First-principles data

O adatom layer on the (110) face of tungsten, lateral cell area: 1.14 nm²; optB88-vdW//rev-vdW-DF2 (remark: the surface itself rearranges; lies above a mixture of thinner and denser layers in rev-vdW-DF2; may be far too high, as forms that rebuild the surface were set aside); E_f per adsorbate at 15.8 nm⁻² (average, referenced to O₂(g)): -3.75 eV
an adlayer of atomic F on Al-terminated Al3Ta(110), 1.4 nm² cell; RPBE//rev-vdW-DF2 (remark: not checked against measurements; the surface itself rearranges; lies above a mixture of thinner and denser layers in rev-vdW-DF2; may be far too high, as forms that rebuild the surface were set aside); E_f per adsorbate at 12.9 nm⁻² (average, referenced to F₂(g)): -3.98 eV
an adlayer of CH3C on Si-terminated TiSi(210) (axes b < c < a), 0.97 nm² cell; optB88-vdW//rev-vdW-DF2 (remark: not checked against measurements); E_f per adsorbate at 1.0 nm⁻² (average, referenced to CH₄(g) and H₂(g)): 1.66 eV; E_f per adsorbate at 2.1 nm⁻² (average, referenced to CH₄(g) and H₂(g)): 1.66 eV; E_f per adsorbate at 3.1 nm⁻² (average, referenced to CH₄(g) and H₂(g)): 1.65 eV; E_f per adsorbate at 4.1 nm⁻² (average, referenced to CH₄(g) and H₂(g)): 1.65 eV; E_f per adsorbate at 5.1 nm⁻² (average, referenced to CH₄(g) and H₂(g)): 1.77 eV; E_f per adsorbate at 6.2 nm⁻² (average, referenced to CH₄(g) and H₂(g)): 1.86 eV
CH₂CHCH₂* on Mo(321), lateral cell area: 1.11 nm²; r²SCAN+rVV10//rev-vdW-DF2; E_f per adsorbate at 6.3 nm⁻² (average, referenced to CH₄(g) and H₂(g)): 2.50 eV; E_f per adsorbate at 7.2 nm⁻² (average, referenced to CH₄(g) and H₂(g)): 2.71 eV
O adlayer on γ-TiAl (110), Al termination, lateral cell area: 1.37 nm²; optB88-vdW//rev-vdW-DF2 (remark: not checked against measurements; lies above a mixture of thinner and denser layers in rev-vdW-DF2); E_f per adsorbate at 2.2 nm⁻² (average, referenced to O₂(g)): -4.70 eV; E_f per adsorbate at 4.4 nm⁻² (average, referenced to O₂(g)): -4.63 eV
atomic F adlayer on Al/Ir-terminated IrAl(110), lateral cell area: 1.02 nm²; r²SCAN+rVV10//rev-vdW-DF2 (remark: not checked against measurements; the surface itself rearranges; may be far too high, as forms that rebuild the surface were set aside); E_f per adsorbate at 11.7 nm⁻² (average, referenced to F₂(g)): -3.64 eV; E_f per adsorbate at 13.7 nm⁻² (average, referenced to F₂(g)): -3.67 eV
adlayer of iodine atoms on the Ni/Si-terminated NiSi(010) slab (bulk lattice parameters b < a < c), lateral cell area: 1.16 nm²; rev-vdW-DF2 (remark: not checked against measurements); E_f per adsorbate at 0.9 nm⁻² (average, referenced to I2(g)): -1.58 eV; E_f per adsorbate at 1.7 nm⁻² (average, referenced to I2(g)): -1.58 eV; E_f per adsorbate at 2.6 nm⁻² (average, referenced to I2(g)): -1.60 eV; E_f per adsorbate at 3.5 nm⁻² (average, referenced to I2(g)): -1.59 eV; E_f per adsorbate at 4.3 nm⁻² (average, referenced to I2(g)): -1.58 eV; E_f per adsorbate at 5.2 nm⁻² (average, referenced to I2(g)): -1.56 eV
O(ad) layer on Sc/Si-terminated ScSi(010) (cell edges c < a < b), lateral cell area: 1.16 nm²; r²SCAN+rVV10//rev-vdW-DF2 (remark: not checked against measurements; the program warned about an electronic state); E_f per adsorbate at 0.9 nm⁻² (average, referenced to O₂(g)): -4.04 eV
atomic H overlayer on Si-terminated IrSi(011), with axes b < a < c, lateral cell area: 1.57 nm²; optB88-vdW//rev-vdW-DF2 (remark: not checked against measurements; at best metastable in rev-vdW-DF2); E_f per adsorbate at 20.3 nm⁻² (average, referenced to H₂(g)): -0.16 eV; E_f per adsorbate at 22.9 nm⁻² (average, referenced to H₂(g)): -0.07 eV; E_f per adsorbate at 23.5 nm⁻² (average, referenced to H₂(g)): -0.04 eV
an adlayer of NH on Si-terminated C54-TiSi2(111), 1.36 nm² cell; rev-vdW-DF2 (remark: not checked against measurements); E_f per adsorbate at 0.7 nm⁻² (average, referenced to NH₃(g) and H₂(g)): -0.49 eV
adlayer of MoCp on Si-terminated hexagonal MoSi2(10-11), lateral cell area: 1.78 nm²; r²SCAN+rVV10//rev-vdW-DF2 (remark: not checked against measurements; at best metastable in rev-vdW-DF2; lies above a mixture of thinner and denser layers in rev-vdW-DF2; may be too high, as it was run without spin); adlayer formation energy per adsorbate at 2.2/nm², with bulk Mo, gaseous CH₄ and gaseous H₂ as reference states: 4.99 eV
O/RhSi(011) with Si termination (MnP-type, b < a < c setting), lateral cell area: 1.58 nm²; rev-vdW-DF2 (remark: not checked against measurements; the surface itself rearranges; lies above a mixture of thinner and denser layers in rev-vdW-DF2; may be far too high, as forms that rebuild the surface were set aside); E_f per adsorbate at 13.3 nm⁻² (average, referenced to O₂(g)): -2.45 eV
NH-covered N-terminated ε-TaN(101̄1) surface, lateral cell area: 1.12 nm²; r²SCAN+rVV10//rev-vdW-DF2 (remark: not checked against measurements; the surface itself rearranges; a forced packing, past saturation); E_f per adsorbate at 16.1 nm⁻² (average, referenced to NH₃(g) and H₂(g)): 0.55 eV; E_f per adsorbate at 17.0 nm⁻² (average, referenced to NH₃(g) and H₂(g)): 0.66 eV
CH₂CHCH₂* on Ir(111), lateral cell area: 1.03 nm²; r²SCAN+rVV10//rev-vdW-DF2; E_f per adsorbate at 1.0 nm⁻² (average, referenced to CH₄(g) and H₂(g)): 1.67 eV; E_f per adsorbate at 1.9 nm⁻² (average, referenced to CH₄(g) and H₂(g)): 1.76 eV; E_f per adsorbate at 2.9 nm⁻² (average, referenced to CH₄(g) and H₂(g)): 1.85 eV; E_f per adsorbate at 3.9 nm⁻² (average, referenced to CH₄(g) and H₂(g)): 1.92 eV; E_f per adsorbate at 4.8 nm⁻² (average, referenced to CH₄(g) and H₂(g)): 2.29 eV; E_f per adsorbate at 6.8 nm⁻² (average, referenced to CH₄(g) and H₂(g)): 3.16 eV
adlayer of Me-amd on Al-terminated θ-CuAl2(001), 1.83 nm² cell, Me-amd: N,N'-dimethylacetamidinate; RPBE//rev-vdW-DF2 (remark: not checked against measurements; the surface itself rearranges; a forced packing, past saturation); coverage-dependent average formation energy per adsorbate, θ = 4.4 nm⁻², relative to CH₄, NH₃ and H₂ in the gas phase: 6.13 eV
surface-bound SiH₃ on the Ni-terminated (100) plane of delta-phase Ni₂Si (unit-cell axes b < a < c), lateral cell area: 1.05 nm²; optB88-vdW//rev-vdW-DF2 (remark: not checked against measurements; at best metastable in rev-vdW-DF2); E_f per adsorbate at 6.7 nm⁻² (average, referenced to SiH₄(g) and H₂(g)): -0.82 eV
MeC(NMe)2 adsorbed on the Co/Si-terminated CoSi₂(110) surface, 1.21 nm² cell, Me-amd: N,N'-dimethylacetamidinate; optB88-vdW//rev-vdW-DF2 (remark: not checked against measurements; the surface itself rearranges; a forced packing, past saturation); coverage-dependent average formation energy per adsorbate, θ = 4.1 nm⁻², relative to CH₄, NH₃ and H₂ in the gas phase: 3.58 eV
Br adatom layer on the (111) face of rhodium, lateral cell area: 1.01 nm²; RPBE//rev-vdW-DF2 (remark: lies above a mixture of thinner and denser layers in rev-vdW-DF2); E_f per adsorbate at 9.9 nm⁻² (average, referenced to Br₂(g)): -0.69 eV
an adlayer of Cp on Hf/N-terminated HfN(100), 1.54 nm² cell; optB88-vdW//rev-vdW-DF2 (remark: not checked against measurements); E_f per adsorbate at 0.6 nm⁻² (average, referenced to CH₄(g) and H₂(g)): 3.82 eV; E_f per adsorbate at 1.3 nm⁻² (average, referenced to CH₄(g) and H₂(g)): 3.79 eV; E_f per adsorbate at 1.9 nm⁻² (average, referenced to CH₄(g) and H₂(g)): 3.76 eV; E_f per adsorbate at 2.6 nm⁻² (average, referenced to CH₄(g) and H₂(g)): 3.78 eV
CN(ads) on Ti₅Si₃(0001), mixed Si–Ti termination, lateral cell area: 1.44 nm²; optB88-vdW//rev-vdW-DF2 (remark: not checked against measurements; the surface itself rearranges; at best metastable in rev-vdW-DF2; lies above a mixture of thinner and denser layers in rev-vdW-DF2; its magnetic state may differ from rev-vdW-DF2's); coverage-dependent average formation energy per adsorbate, θ = 10.4 nm⁻², relative to CH₄, NH₃ and H₂ in the gas phase: 2.00 eV
pentane-2,4-dionate on the Ru(101̄5) surface, 1.69 nm² cell, acac: acetylacetonate; rev-vdW-DF2 (remark: not checked against measurements; a forced packing, past saturation); coverage-dependent average formation energy per adsorbate, θ = 4.7 nm⁻², relative to CH₄, H₂O and H₂ in the gas phase: 4.49 eV
Cp-covered Al/Sc-terminated Al₃Sc(111), lateral cell area: 1.16 nm²; rev-vdW-DF2 (remark: not checked against measurements; at best metastable in rev-vdW-DF2; a forced packing, past saturation); E_f per adsorbate at 4.3 nm⁻² (average, referenced to CH₄(g) and H₂(g)): 5.43 eV
Al(CH₃)* on Ni(111), lateral cell area: 0.85 nm²; optB88-vdW//rev-vdW-DF2 (remark: not checked against measurements); adlayer formation energy per adsorbate at 1.2/nm², with bulk Al, gaseous CH₄ and gaseous H₂ as reference states: -1.07 eV; adlayer formation energy per adsorbate at 3.5/nm², with bulk Al, gaseous CH₄ and gaseous H₂ as reference states: -1.10 eV; adlayer formation energy per adsorbate at 4.7/nm², with bulk Al, gaseous CH₄ and gaseous H₂ as reference states: -1.11 eV; adlayer formation energy per adsorbate at 5.9/nm², with bulk Al, gaseous CH₄ and gaseous H₂ as reference states: -1.13 eV; adlayer formation energy per adsorbate at 7.1/nm², with bulk Al, gaseous CH₄ and gaseous H₂ as reference states: -1.11 eV; adlayer formation energy per adsorbate at 8.3/nm², with bulk Al, gaseous CH₄ and gaseous H₂ as reference states: -1.07 eV
an adlayer of Me-amd on Ru/Si-terminated CsCl-type RuSi(110), 1.7 nm² cell, Me-amd: N,N'-dimethylacetamidinate; optB88-vdW//rev-vdW-DF2 (remark: not checked against measurements); coverage-dependent average formation energy per adsorbate, θ = 0.6 nm⁻², relative to CH₄, NH₃ and H₂ in the gas phase: 2.87 eV; coverage-dependent average formation energy per adsorbate, θ = 1.2 nm⁻², relative to CH₄, NH₃ and H₂ in the gas phase: 2.98 eV; coverage-dependent average formation energy per adsorbate, θ = 1.8 nm⁻², relative to CH₄, NH₃ and H₂ in the gas phase: 2.99 eV; coverage-dependent average formation energy per adsorbate, θ = 2.4 nm⁻², relative to CH₄, NH₃ and H₂ in the gas phase: 3.02 eV; coverage-dependent average formation energy per adsorbate, θ = 2.9 nm⁻², relative to CH₄, NH₃ and H₂ in the gas phase: 3.05 eV; coverage-dependent average formation energy per adsorbate, θ = 3.5 nm⁻², relative to CH₄, NH₃ and H₂ in the gas phase: 3.11 eV
adlayer of EtCp on Al-terminated RuAl(100), lateral cell area: 1.61 nm²; RPBE//rev-vdW-DF2 (remark: not checked against measurements); E_f per adsorbate at 0.6 nm⁻² (average, referenced to CH₄(g) and H₂(g)): 7.63 eV; E_f per adsorbate at 1.2 nm⁻² (average, referenced to CH₄(g) and H₂(g)): 7.64 eV; E_f per adsorbate at 1.9 nm⁻² (average, referenced to CH₄(g) and H₂(g)): 7.69 eV; E_f per adsorbate at 2.5 nm⁻² (average, referenced to CH₄(g) and H₂(g)): 7.70 eV; E_f per adsorbate at 3.1 nm⁻² (average, referenced to CH₄(g) and H₂(g)): 8.07 eV; E_f per adsorbate at 4.3 nm⁻² (average, referenced to CH₄(g) and H₂(g)): 8.61 eV
(CH₃)₃CN adlayer on the Si-terminated NbSi₂(101̄2) surface, lateral cell area: 2.05 nm²; r²SCAN+rVV10//rev-vdW-DF2 (remark: not checked against measurements); coverage-dependent average formation energy per adsorbate, θ = 3.9 nm⁻², relative to CH₄, NH₃ and H₂ in the gas phase: 2.46 eV
N-covered Al₃Ti(110) surface with Al termination (atomic N adlayer), lateral cell area: 1.4 nm²; optB88-vdW//rev-vdW-DF2 (remark: not checked against measurements; lies above a mixture of thinner and denser layers in rev-vdW-DF2); E_f per adsorbate at 2.1 nm⁻² (average, referenced to N₂(g)): -1.51 eV; E_f per adsorbate at 4.3 nm⁻² (average, referenced to N₂(g)): -1.44 eV
an adlayer of atomic F on Si-terminated Mo5Si3(110), 1.01 nm² cell; rev-vdW-DF2 (remark: not checked against measurements; the surface itself rearranges; at best metastable in rev-vdW-DF2; may be far too high, as forms that rebuild the surface were set aside); E_f per adsorbate at 17.9 nm⁻² (average, referenced to F₂(g)): -3.43 eV
Cl-covered Mo₃Si(110) surface with Si termination (atomic Cl adlayer), lateral cell area: 1.35 nm²; optB88-vdW//rev-vdW-DF2 (remark: not checked against measurements; the surface itself rearranges); E_f per adsorbate at 10.3 nm⁻² (average, referenced to Cl₂(g)): -1.69 eV; E_f per adsorbate at 11.8 nm⁻² (average, referenced to Cl₂(g)): -1.53 eV
acetylacetonate adlayer on the Al/Co-terminated CoAl(110) slab, 1.6 nm² cell, acac: acetylacetonate; RPBE//rev-vdW-DF2 (remark: not checked against measurements; at best metastable in rev-vdW-DF2); coverage-dependent average formation energy per adsorbate, θ = 2.5 nm⁻², relative to CH₄, H₂O and H₂ in the gas phase: 6.42 eV
an adlayer of CH3C on Si-terminated tetragonal WSi2(112), 1.24 nm² cell; optB88-vdW//rev-vdW-DF2 (remark: not checked against measurements); E_f per adsorbate at 0.8 nm⁻² (average, referenced to CH₄(g) and H₂(g)): 1.32 eV; E_f per adsorbate at 3.2 nm⁻² (average, referenced to CH₄(g) and H₂(g)): 1.38 eV; E_f per adsorbate at 4.8 nm⁻² (average, referenced to CH₄(g) and H₂(g)): 1.54 eV
Cl adatom layer on the (111) face of platinum, lateral cell area: 1.29 nm²; RPBE//rev-vdW-DF2 (remark: the surface itself rearranges; lies above a mixture of thinner and denser layers in rev-vdW-DF2); E_f per adsorbate at 12.4 nm⁻² (average, referenced to Cl₂(g)): -0.07 eV